First-principles data

Calculations on BaSc4Al5 in P4/mmm with r²SCAN yield a lattice parameter a of 3.489 Å, a lattice constant c of 17.82 Å, a density of 3.461 g/cm³, a ⟨dNN⟩ of 2.983 Å and a minimum nearest-neighbour distance of 2.898 Å. With r²SCAN, we obtain for Au12Pd3Mg in P4/mmm, no. 123 a lattice parameter a of 4.074 Å and a lattice constant c of 16.31 Å. Calculations on a S_Bi center in BiBaLi in P63/mmc, no. 194 (1 out of 8) with r²SCAN yield a lattice parameter a of 4.940 Å, a lattice constant c of 9.233 Å and a volume change per atom of -3.268 %. Calculations on a Fe_Nb center in AlB2-type niobium diboride (1 out of 8) with r²SCAN yield a lattice parameter a of 3.085 Å, a lattice constant c of 3.321 Å, a ⟨dNN⟩ (dopant site, 12-fold coordination) of 2.416 Å and a volume change per atom of -1.063 %.